V_O with added S near the a-Al₂O₃/a-InGaZnO₄ interface, z = 5.1 Å into amorphous Al₂O₃, with z = 0 at interface 1
functional: r²SCAN
remark: one site in one model; the same calculation in HSE06 missed its lab check
E_t − E_v (+2/0), a-InGaZnO₄: 0.96 eV

O-vacancy defect near the interface of an amorphous HfO₂ film on amorphous InGaZnO₄, distance to interface 2 = 2.8 Å, in a-InGaZnO₄, nearest neighbors 1 × Ga, 2 × In, 1 × Zn
functional: HSE
remark: one site in one model; one charge is only metastable; the glass itself may hold the carrier; the defect moves or rebonds away from this site; not converged with the cell's size; a lower structure may be missing; this method missed its lab check
E_t − E_v (+2/0), a-InGaZnO₄: 3.16 eV
energy from the +2/0 transition level up to the amorphous InGaZnO₄ CBM: -0.53 eV
E_t − E_v (+2/0), a-HfO₂: 2.62 eV
energy from the +2/0 transition level up to the amorphous HfO₂ CBM: 2.94 eV

an O vacancy near the interface of amorphous SiO2 on amorphous InGaZnO4, 2.2 Å into the amorphous InGaZnO4 from interface 2
functional: HSE
remark: one site in one model; one charge is only metastable; the glass itself may hold the carrier; the defect moves or rebonds away from this site; an unsure charge correction; a lower structure may be missing; this method missed its lab check
E_t − E_v (+2/+1), a-InGaZnO₄: 3.43 eV
E_t − E_v (+2/0), a-InGaZnO₄: 2.77 eV